At the PBEsol level, ZnIr$_{3}$Sc$_{4}$Ba (No. 129) shows a formation energy of -0.71 eV atom⁻¹.